| Compound | Space group | Case | Functional | Remark | Core-level Cu 2p binding-energy shift (relative to Cu on Hf's site at charge -3) [eV] |
|---|---|---|---|---|---|
| monoclinic hafnium(IV) oxide | P2₁/c, No. 14 | Cuᵢ-Ca_Hf pair, charge -3, atom: Cu with 4 O at 1.97 to 2.42 Å, 4 Hf at 2.56 to 2.81 Å and 1 Ca at 2.58 Å, part of the defect | HSE06 ΔSCF on r2SCAN geometries | such values missed their lab check, which had only other elements | 1.79 |